Simulation summary

## Ag2O3 [Fdd2], -1% biaxial strain in the (100) plane
optB88-vdW results
remark: doubtful: it relaxed to a cell whose proportions differ from the given one's by over 8%
total energy per atom referenced to zero strain: 1.242 meV per atom
average in-plane stress (tensile positive): -1.571 GPa

## Mg2Hg2Se3Te [P3m1], biaxially strained by +2% in the (0001) plane, cell otherwise fixed
evGW@r²SCAN results
theoretical E_gap: 0.7 eV

## Pd-Zn compound Pd3Zn [Pmmm]
r²SCAN+SOC results
volume: 15 Å3/atom

## La2YO3 [P-3m1]
DFT-r2SCAN results
volume: 16 Å3/atom

## MgAl2TiO6 (magnesium aluminum titanium oxide) [R3], under uniaxial strain of -3.6% in the [0001] direction
rigid-ion Morse (force field) results
remark: without LO-TO splitting
maximum zone-center phonon frequency (no LO-TO splitting): 882 1/cm

## In2GaAlAs4 (indium gallium aluminum arsenide) [P3m1]
PET-OMAD-S (machine-learned potential) results
minimum optical phonon frequency ω_min at the Γ point (imaginary modes negative): 36.33 1/cm

## MgCdHg3S5 (magnesium cadmium mercury sulfide) [R3m]
DFT-PBEsol results
bulk modulus K: 60 GPa

## CsRb5Au2Br4 (cesium rubidium gold bromide) [C2/m]
DFT-PBEsol results
volume: 41 Å3/atom

## LaNiSi2 (lanthanum nickel silicide) [R-3m], at the lattice parameters of SrNiSi2
DFT-HSE06 results
remark: without LO-TO splitting
maximum zone-center phonon frequency (no LO-TO splitting): 321 1/cm

## SnSiO4 [Pnc2]
rMS-RPBEl results
remark: doubtful
hole effective mass m_h* harmonically averaged over directions: 1.991 mₑ

## CsKRb2Te2 (cesium potassium rubidium telluride) [P-3m1]
WC results
theoretical E_gap: 1.6 eV

## SnSiS2Se2 [C2]
PET-OMAD-S (machine-learned potential) results
ΔH_f: -0.4 eV/atom

## K2InBiCl6 (potassium indium bismuth chloride) [R3]
DFT-r2SCAN results
minimum optical phonon frequency ω_min at the Γ point (imaginary modes negative): 47.45 1/cm
ε_∞ (isotropic average): 3.389
zero-frequency electronic refractive index (directional average): 1.841

## RbSnInBr6 (rubidium tin indium bromide) [P312]
DFT-r2SCAN results
Voigt–Reuss–Hill shear modulus: 3.28 GPa
Young's modulus E in the Hill approximation: 9.01 GPa
second-order elastic constant C11: 22.50 GPa
second-order elastic constant C12: 17.29 GPa
second-order elastic constant C13: 8.99 GPa
second-order elastic constant C33: 9.71 GPa

## Zr4B2TeSe [P-6m2]
TPSS results
ΔH_f: -1.0 eV/atom

## Zr-Fe-Zn compound Zr3FeZn2 [P4/mmm]
HSEsol results
remark: doubtful: the run may have ended in a false, metastable or unconverged electronic or spin state
net spin moment: 0.1 μB/atom

## Ir-Cu-Ga compound IrCuGa4 [I422]
DFT-r2SCAN results
density of electronic states g(E) within roughly 0.2 eV on either side of the Fermi level: 0.417 states/eV per atom
Drude ħω_p (rms average over x, y and z): 5.848 eV
ħω_p,ab: 6.107 eV
c-axis Drude plasma frequency: 5.291 eV
⟨ρλ⟩ (orientational average): 10.67 10⁻¹⁶ Ω m²
bulk resistivity × MFP, basal plane: 9.726 10⁻¹⁶ Ω m²

## BaSr2Mg6N6 (barium strontium magnesium nitride) [P-31m]
mBEEF results
hole effective mass m_h* harmonically averaged over directions: 0.582 mₑ
E_mix (ref. SrMg2N2 and BaMg2N2, both P-3m1): 9.954 meV per atom

## Zr-Hf-W compound ZrHf2W [P4/mmm]
DFT-PBEsol results
Debye temperature (elastic): 236.0 K

## Pb4CdSTe4 [R-3m], under uniaxial strain of +1% in the [1-100] direction
optB86b-vdW results
theoretical direct band gap: 0.677 eV

## rock salt cadmium(II) selenide, ε_biax = +1% in the (001) plane
DFT-HSE06 results
remark: without LO-TO splitting
maximum zone-center phonon frequency (no LO-TO splitting): 96 1/cm
measured: unstrained CdSe (P63mc): zone-centre TO phonon 20.6 meV (300 K)

## caesium hexafluorosilicate [Fm-3m]
B3PW91 results
theoretical direct band gap: 9.610 eV

## Ca3SnPb2Te6 [C2/m]
DFT-r2SCAN results
hole effective mass m_h* harmonically averaged over directions: 0.117 mₑ
E_mix (ref. CaSnTe2 and CaPbTe2, both P4/mmm): 0.581 meV per atom

## MgBe2As2 (magnesium beryllium arsenide) [P-3m1]
DFT-HSE06 results
theoretical E_gap: 1.0 eV